First-principles data

According to GGA-PBEsol, Cs₂TlVSe₄ (I4̄2m) has a theoretical lowest direct bandgap of 1.617 eV.

According to AK13, Be3Mg5S6Se2 (P3m1) has a directional harmonic mean hole mass ⟨1/mh*⟩⁻¹ of 0.812 m_e.